With r²SCAN+rVV10//rev-vdW-DF2, we obtain for the reaction cyclo[CH(CH(CH3)2)CH2CH2CH(CH3)CH2CH2]* → cyclo[C(CH(CH3)2)CH2CH2CH(CH3)CH2CH2]* + H* on Ru(0001) (remark: the same calculation in rev-vdW-DF2 missed its lab check) an energy barrier for the surface reaction from the adsorbed initial state of 0.93 eV and a transition-state energy relative to the gas-phase reactant of -0.48 eV. With optB88-vdW//rev-vdW-DF2, we obtain for CH3CHO(ads) → CH2CHO(ads) + H(ads) on the Mo(110) surface (remark: the same calculation in rev-vdW-DF2 missed its lab check) an energy barrier for the surface reaction from the adsorbed initial state of 0.38 eV and a transition-state energy relative to the gas-phase reactant of -1.71 eV.